a shorted capacitor of polar (Pca21) Hf0.5Zr0.5O2 (001) between O-ended IrO2(100) electrodes, 8 cation planes thick, ordered alloy, rutile IrO2 strained to fit the film, abrupt single-domain model, polarization counted from cubic fluorite, at the interface that the polarization points toward / r²SCAN+rVV10 (remark: not checked against measurements; the film became distorted at an interface; the film reconstructed here) / 2D density of Zr(film)···O(electrode) close contacts 6.3 per nm² / shortest contact distance between film Zr and electrode O atoms 2.07 angstrom / mean contact distance d(Zr_film–O_electrode) 2.25 angstrom / 2D density of Hf(film)···Ir(electrode) close contacts 6.3 per nm² / shortest contact distance between film Hf and electrode Ir atoms 2.68 angstrom / mean contact distance d(Hf_film–Ir_electrode) 3.24 angstrom
short-circuited SrVO3(001)/Hf0.5Zr0.5O2(001)/SrVO3(001) capacitor with a polar Pca2_1 film and VO2-terminated electrodes, 8 cation planes thick, ordered alloy, cubic perovskite SrVO3 strained to fit the film, abrupt single-domain model, polarization counted from cubic fluorite, at the interface that the polarization points away from / r²SCAN+rVV10 (remark: not checked against measurements; the electrode is strained by up to 6.8%; an electrode reconstructed) / 2D density of Zr(film)···O(electrode) close contacts 3.8 per nm² / shortest contact distance between film Zr and electrode O atoms 2.47 angstrom / mean contact distance d(Zr_film–O_electrode) 2.47 angstrom / 2D density of Zr(film)···V(electrode) close contacts 11.4 per nm² / minimum Zr(film)–V(electrode) interatomic distance d_min 3.26 angstrom / average Zr(film)–V(electrode) bond length 3.58 angstrom